| crystal | symmetry | method | remark | calculated energy band gap [eV] | expt. |
|---|---|---|---|---|---|
| pyrite-type CdSe2 | Pa-3 | hybrid DFT (HSE06) | - | 1.50 | - |
| Ag2 Li1 P1 Se4 | I-4 | hybrid DFT (HSE06) | - | 1.92 | - |
| Ca1 La2 Mg1 Ni1 | P4/mmm | DFT (r2SCAN) | - | 0.00 | - |
| Ca1 Pt4 Sc3 | P4/mmm | DFT (r2SCAN) | - | 0.00 | - |
| As1 Te5 Y5 | C2/m | hybrid DFT (HSE06) | - | 0.00 | - |
| Co1 Mg14 O16 Sr1 | Pmmm | hybrid DFT (HSE06) | - | 4.46 | - |
| sodium lanthanum sulfate | P-1 | hybrid DFT (HSE06) | - | 7.51 | - |
| Cs4 Cu1 O2 Rb1 Se1 | P4/mmm | hybrid DFT (HSE06) | - | 2.07 | - |
| Cr1 H6 Na1 Sr1 | F-43m | hybrid DFT (HSE06) | - | 4.82 | - |
| Ba1 Fe1 H1 O5 P1 | P2_12_12_1 | hybrid DFT (HSE06) | - | 4.15 | - |
| Co2MnTi3(PO4)6 | P1 | hybrid DFT (HSE06) | - | 2.14 | - |
| Cu1 Pu2 Rb1 Se4 | Cmcm | hybrid DFT (HSE06) | - | 1.39 | - |
| Bi3 S1 Se3 | P2_1/m | hybrid DFT (HSE06) | - | 0.00 | - |
| C6H12N2O2S | P-1 | hybrid DFT (HSE06) | - | 4.92 | - |
| Ca2 Cu1 Ir1 O6 | C2/m | hybrid DFT (HSE06) | - | 1.44 | - |
| C24H8O6 | P2_1/c | hybrid DFT (HSE06) | - | 1.59 | - |
| Sr4Th3UN8 | R-3m | DFT (r2SCAN) | - | 0.00 | - |
| Ag2 Cs2 Se4 U1 | C2/m | hybrid DFT (HSE06) | - | 1.98 | - |
| Ag1 F6 I1 | Fm-3m | hybrid DFT (HSE06) | - | 3.24 | - |
| C4H12N6O4S2 | C2/c | hybrid DFT (HSE06) | - | 3.01 | - |
| V4Mo3Al | P4/mmm | DFT (r2SCAN) | - | 0.00 | - |
| C12H15ClN2O5 | P-1 | hybrid DFT (HSE06) | - | 4.34 | - |
| Li4 O12 Te3 V1 | P2 | hybrid DFT (HSE06) | - | 2.35 | - |
| samarium chromate(V) | I4_122 | hybrid DFT (HSE06) | 4f levels left out | 2.07 | - |
| Cl6 Sn1 Zr1 | R-3 | r2SCAN+rVV10 | - | 2.43 | - |
| calcium titanate | Imma | DFT (r2SCAN) | - | 2.64 | CaTiO3 (perovskite, Pnma): band gap 3.56 eV |
| Tl3Hg2ZnF9 | P-3m1 | hybrid DFT (HSE06) | - | 4.22 | - |
| C19H16N2 | P-1 | r2SCAN+rVV10 | - | 2.44 | - |
| F6 Ni1 Sr2 | P4_2/mnm | r2SCAN+U | - | 5.43 | - |
| Cd2 Cu1 Np1 O6 | C2/m | hybrid DFT (HSE06) | - | 2.86 | - |
| Li3MnO4 | Pmn21 | hybrid DFT (HSE06) | - | 3.52 | - |
| double perovskite Cs2NaScBr6 | - | hybrid DFT (HSE06) | - | 4.54 | - |